Computed values

| Formula | Symmetry | Case | Theory | Remark | Result | experimental value |
|---|---|---|---|---|---|---|
| Cu2SeSO8 | Amm2 | - | DFT (PBE) | - | maximum local spin moment 0.787 μ_B | - |
| Mn2GeMoO7 | Cm | -3% biaxial strain in the (001) plane, other dimensions held | DFT (PBEsol) | - | maximum local spin moment 4.231 μ_B; mean in-plane stress σ_∥ (positive = tensile) -8.861 GPa | - |
| CaCo2O3 | Pmmn | - | PBE+U | - | maximum local spin moment 2.610 μ_B | - |
| CsVBr3 | P63/mmc | +4.5% biaxial strain in the (10-10) plane, other dimensions held | r2SCAN meta-GGA | not the ground state | maximum local spin moment 2.601 μ_B; strain energy E_s 14.75 meV per atom; mean in-plane stress σ_∥ (positive = tensile) 1.426 GPa | unstrained CsVBr3 (CsNiCl3 type, P63/mmc): ordered moment = 1.87 μB (for V, neutron diffraction) |